We ran VASP (HSE06) on (111)-oriented silicon with 66.7% H and 33.3% F surface coverage at −3% strain and found that its electron affinity is 4.59 eV.